Relaxed structures from a DFT study of SiCl3CH2CHCH2 adsorbed on Ni/Si-terminated NiSi(010) (axes b < a < c)

They can include metastable forms and reference structures, such as a clean host or a free molecule. Learned potentials proposed many of the starting structures, and made any amorphous part.

A slab (C3Cl3H5Ni40Si41), relaxed in rev-vdW-DF2 with the first 32 atoms held:
92
Lattice="11.2008 0 0 -5.6004 10.3126 0 0 0 25" pbc="T T F"
Ni 1.742 0.04 6
Ni 7.342 0.04 6
Si -0.473 0.931 6
Si 5.128 0.931 6
Ni 1.058 2.618 6
Ni 6.659 2.618 6
Si 3.273 3.509 6
Si 8.873 3.509 6
Ni 1.742 5.196 6
Ni 7.343 5.196 6
Si -0.473 6.087 6
Si 5.128 6.087 6
Ni 1.058 7.774 6
Ni 6.659 7.774 6
Si -2.328 8.666 6
Si 3.273 8.666 6
Si 2.328 1.647 7.682
Si 7.928 1.647 7.682
Ni -1.058 2.538 7.682
Ni 4.542 2.538 7.682
Si 0.473 4.225 7.682
Si 6.073 4.225 7.682
Ni -1.742 5.117 7.682
Ni 3.858 5.117 7.682
Si -3.273 6.803 7.682
Si 2.328 6.803 7.682
Ni -1.058 7.695 7.682
Ni 4.542 7.695 7.682
Si 0.473 9.382 7.682
Si 6.073 9.382 7.682
Ni -1.742 10.273 7.682
Ni 3.858 10.273 7.682
Ni 7.374 0.045 9.345
Ni 1.721 0.054 9.339
Si 5.176 0.943 9.306
Ni 1.029 2.618 9.338
Si 3.243 3.529 9.329
Si -0.431 6.092 9.329
Si -2.366 8.673 9.306
Si 10.695 0.915 9.386
Ni 6.672 2.633 9.377
Si 8.864 3.493 9.354
Ni 1.75 5.216 9.377
Ni 7.336 5.199 9.384
Si 5.124 6.102 9.355
Ni 1.095 7.799 9.396
Ni 6.643 7.789 9.355
Si 3.3 8.679 9.374
Ni 4.511 2.539 10.949
Ni -1.048 7.722 10.923
Ni -1.732 10.292 10.902
Si 2.329 1.647 10.993
Si 0.433 4.184 11.02
Si 6.012 4.243 11.04
Ni -1.729 5.109 10.979
Ni 3.879 5.134 11.046
Si -3.193 6.833 10.981
Si 0.461 9.45 11.027
Si 7.916 1.559 11.08
Ni -1.092 2.503 11.058
Si 2.375 6.825 11.086
Ni 4.538 7.701 11.071
Si 6.078 9.376 11.052
Ni 3.881 10.235 11.165
Ni 1.83 0.064 12.55
Ni 6.587 2.635 12.509
Ni 1.707 5.205 12.52
Ni 7.347 5.276 12.48
Ni 0.983 7.841 12.502
Ni 6.809 7.842 12.522
Ni 1.079 2.636 12.567
Si 3.187 3.471 12.602
Si 8.717 3.509 12.588
Si -0.41 6.08 12.598
Ni 7.235 0.065 12.711
Si -0.318 0.899 12.686
Si 5.055 0.913 12.655
Si 5.234 6.168 12.715
Si -2.246 8.674 12.666
Si 3.157 8.609 12.8
H 3.405 5.884 14.444
C 4.326 6.49 14.377
C 3.98 7.993 14.464
H 4.934 8.554 14.53
Cl 7.756 0.971 15.123
H 4.973 6.199 15.224
H 2.07 7.963 15.548
C 3.125 8.248 15.721
Si 3.151 9.972 16.402
Cl 10.674 0.346 16.602
H 3.485 7.612 16.552
Cl 2.208 10.067 18.219

A slab (C3Cl3H5Ni40Si41), relaxed in rev-vdW-DF2 with the first 32 atoms held:
92
Lattice="11.2008 0 0 -5.6004 10.3126 0 0 0 25" pbc="T T F"
Ni 1.742 0.04 6
Ni 7.342 0.04 6
Si -0.473 0.931 6
Si 5.128 0.931 6
Ni 1.058 2.618 6
Ni 6.659 2.618 6
Si 3.273 3.509 6
Si 8.873 3.509 6
Ni 1.742 5.196 6
Ni 7.343 5.196 6
Si -0.473 6.087 6
Si 5.128 6.087 6
Ni 1.058 7.774 6
Ni 6.659 7.774 6
Si -2.328 8.666 6
Si 3.273 8.666 6
Si 2.328 1.647 7.682
Si 7.928 1.647 7.682
Ni -1.058 2.538 7.682
Ni 4.542 2.538 7.682
Si 0.473 4.225 7.682
Si 6.073 4.225 7.682
Ni -1.742 5.117 7.682
Ni 3.858 5.117 7.682
Si -3.273 6.803 7.682
Si 2.328 6.803 7.682
Ni -1.058 7.695 7.682
Ni 4.542 7.695 7.682
Si 0.473 9.382 7.682
Si 6.073 9.382 7.682
Ni -1.742 10.273 7.682
Ni 3.858 10.273 7.682
Ni 1.766 0.04 9.337
Si 5.151 0.932 9.341
Si -0.46 0.952 9.345
Si 3.241 3.508 9.334
Si 5.17 6.099 9.312
Si 3.238 8.683 9.31
Ni 7.339 0.058 9.359
Ni 1.048 2.637 9.371
Ni 6.676 2.63 9.388
Si 8.882 3.519 9.364
Ni 1.715 5.204 9.385
Ni 7.362 5.203 9.355
Si -0.499 6.095 9.379
Ni 1.029 7.782 9.356
Ni 6.683 7.793 9.35
Si -2.296 8.648 9.386
Ni 3.866 5.134 10.93
Ni 4.529 7.717 10.925
Si 2.366 1.626 11.01
Ni 4.536 2.53 10.991
Si 6.018 4.247 11.003
Si -3.267 6.789 11.05
Si 2.363 6.842 10.989
Si 0.468 9.344 11.05
Si 6.056 9.398 10.991
Ni -1.708 10.268 11.022
Ni 3.872 10.269 10.985
Si 7.968 1.651 11.073
Ni -1.087 2.547 11.058
Si 0.421 4.242 11.079
Ni -1.738 5.114 11.088
Ni -1.079 7.66 11.157
Ni 1.099 2.632 12.522
Ni 6.654 2.692 12.522
Ni 1.813 5.257 12.486
Ni 6.597 7.824 12.52
Ni 7.372 0.038 12.559
Ni 1.725 0.077 12.556
Si -0.387 0.898 12.612
Si 5.254 0.922 12.63
Si 3.216 3.5 12.614
Ni 7.214 5.262 12.553
Si 5.074 6.12 12.641
Ni 1.116 7.784 12.578
Si -2.454 8.685 12.649
Si 3.263 8.609 12.677
Si 8.78 3.58 12.755
Si -0.362 6.024 12.812
H -3.118 6.183 14.234
H -0.49 3.288 14.338
C -1.425 3.871 14.39
C -1.099 5.371 14.514
C -2.286 6.202 14.989
H -2.016 7.271 15.078
H -0.266 5.501 15.23
H 9.214 3.494 15.261
Cl 6.732 4.21 16.361
Si 8.064 5.761 16.597
Cl 6.997 7.402 17.215
Cl -1.773 5.247 18.04

A slab (C3Cl3H5Ni40Si41), relaxed in rev-vdW-DF2 with the first 32 atoms held:
92
Lattice="11.2008 0 0 -5.6004 10.3126 0 0 0 25" pbc="T T F"
Ni 1.742 0.04 6
Ni 7.342 0.04 6
Si -0.473 0.931 6
Si 5.128 0.931 6
Ni 1.058 2.618 6
Ni 6.659 2.618 6
Si 3.273 3.509 6
Si 8.873 3.509 6
Ni 1.742 5.196 6
Ni 7.343 5.196 6
Si -0.473 6.087 6
Si 5.128 6.087 6
Ni 1.058 7.774 6
Ni 6.659 7.774 6
Si -2.328 8.666 6
Si 3.273 8.666 6
Si 2.328 1.647 7.682
Si 7.928 1.647 7.682
Ni -1.058 2.538 7.682
Ni 4.542 2.538 7.682
Si 0.473 4.225 7.682
Si 6.073 4.225 7.682
Ni -1.742 5.117 7.682
Ni 3.858 5.117 7.682
Si -3.273 6.803 7.682
Si 2.328 6.803 7.682
Ni -1.058 7.695 7.682
Ni 4.542 7.695 7.682
Si 0.473 9.382 7.682
Si 6.073 9.382 7.682
Ni -1.742 10.273 7.682
Ni 3.858 10.273 7.682
Si 5.173 0.941 9.304
Ni 1.026 2.625 9.346
Ni 6.684 2.637 9.343
Si 3.225 3.523 9.305
Ni 7.372 5.194 9.338
Si -0.451 6.076 9.346
Si 5.147 6.113 9.338
Si -2.364 8.669 9.329
Ni 7.364 0.047 9.356
Ni 1.71 0.056 9.391
Si -0.502 0.941 9.38
Si 8.91 3.491 9.389
Ni 1.733 5.211 9.374
Ni 1.073 7.785 9.387
Ni 6.65 7.795 9.373
Si 3.284 8.677 9.363
Ni 4.523 2.558 10.902
Ni -1.741 10.3 10.918
Si 2.341 1.708 11.016
Si 6.053 4.237 10.983
Ni -1.702 5.096 11.041
Ni 3.876 5.12 10.962
Si -3.226 6.774 11.009
Ni -1.062 7.685 10.973
Si 0.405 9.414 10.991
Si 7.921 1.629 11.051
Si 0.484 4.144 11.076
Si 2.374 6.82 11.064
Ni 4.511 7.71 11.067
Si 6.029 9.392 11.078
Ni 3.862 10.273 11.092
Ni -1.077 2.491 11.169
Ni 1.835 0.09 12.478
Ni 7.191 0.114 12.549
Ni 6.569 2.658 12.524
Ni 1.8 5.2 12.535
Ni 7.317 5.227 12.548
Ni 6.704 7.779 12.517
Ni 1.047 7.862 12.505
Si 8.714 3.505 12.636
Si -0.323 6.088 12.596
Si 5.209 6.05 12.608
Si -2.373 8.644 12.608
Si 5.044 0.955 12.657
Ni 1.146 2.63 12.683
Si 3.322 3.473 12.673
Si -0.337 0.838 12.793
Si 3.16 8.761 12.759
H 4.984 8.329 14.429
C 4.127 9.023 14.412
C 10.225 0.168 14.525
H 8.439 1.475 14.473
H -0.051 0.155 15.135
C 9.185 1.082 15.194
Cl 0.437 3.259 15.233
H 3.484 8.763 15.271
H 8.602 0.517 15.948
Si -1.262 2.482 16.164
Cl 8.622 4.019 16.474
Cl -0.621 1.78 17.984

A slab (C3Cl3H5Ni40Si41), relaxed in rev-vdW-DF2 with the first 32 atoms held:
92
Lattice="11.2008 0 0 -5.6004 10.3126 0 0 0 25" pbc="T T F"
Ni 1.742 0.04 6
Ni 7.342 0.04 6
Si -0.473 0.931 6
Si 5.128 0.931 6
Ni 1.058 2.618 6
Ni 6.659 2.618 6
Si 3.273 3.509 6
Si 8.873 3.509 6
Ni 1.742 5.196 6
Ni 7.343 5.196 6
Si -0.473 6.087 6
Si 5.128 6.087 6
Ni 1.058 7.774 6
Ni 6.659 7.774 6
Si -2.328 8.666 6
Si 3.273 8.666 6
Si 2.328 1.647 7.682
Si 7.928 1.647 7.682
Ni -1.058 2.538 7.682
Ni 4.542 2.538 7.682
Si 0.473 4.225 7.682
Si 6.073 4.225 7.682
Ni -1.742 5.117 7.682
Ni 3.858 5.117 7.682
Si -3.273 6.803 7.682
Si 2.328 6.803 7.682
Ni -1.058 7.695 7.682
Ni 4.542 7.695 7.682
Si 0.473 9.382 7.682
Si 6.073 9.382 7.682
Ni -1.742 10.273 7.682
Ni 3.858 10.273 7.682
Si -0.439 0.93 9.334
Si 8.838 3.522 9.317
Ni 7.326 5.213 9.349
Si -0.449 6.11 9.321
Ni 6.642 7.78 9.339
Si -2.338 8.679 9.35
Si 3.26 8.662 9.347
Ni 7.332 0.041 9.388
Ni 1.755 0.053 9.373
Si 5.128 0.932 9.358
Ni 1.085 2.631 9.386
Ni 6.645 2.629 9.353
Si 3.29 3.519 9.367
Ni 1.765 5.205 9.356
Si 5.108 6.078 9.376
Ni 1.061 7.794 9.358
Ni -1.065 2.551 10.94
Ni -1.741 5.143 10.945
Si 7.991 1.661 10.991
Ni 4.545 2.533 11.047
Si 6.059 4.224 11.046
Si 0.426 4.267 10.988
Si -3.279 6.812 11.015
Si 2.337 6.779 11.044
Ni -1.086 7.69 11.007
Ni 4.517 7.682 11.031
Si 6.045 9.354 11.02
Ni 3.875 10.262 10.995
Si 2.381 1.661 11.075
Ni 3.879 5.098 11.125
Si 0.428 9.379 11.068
Ni -1.713 10.282 11.063
Ni 1.706 0.065 12.534
Ni 7.35 0.106 12.507
Ni 0.998 2.689 12.483
Ni 6.791 2.683 12.519
Si -0.408 0.932 12.609
Ni 1.688 5.215 12.561
Ni 7.381 5.228 12.553
Ni 1.034 7.779 12.558
Ni 6.657 7.804 12.578
Si -2.433 8.641 12.626
Si 3.155 8.65 12.643
Si 5.224 1.008 12.736
Si 8.92 3.535 12.662
Si -0.455 6.038 12.675
Si 5.23 6.08 12.69
Si 3.176 3.466 12.756
C 4.352 1.414 14.408
C 4.044 2.924 14.402
H 5.008 3.473 14.372
H 3.426 0.827 14.534
H 5.027 1.143 15.238
H 2.949 4.473 15.489
C 3.233 3.411 15.615
H 2.289 2.845 15.711
Cl 6.088 3.911 16.986
Si 4.133 3.328 17.253
Cl 4.128 1.436 18.055
Cl 3.245 4.593 18.602
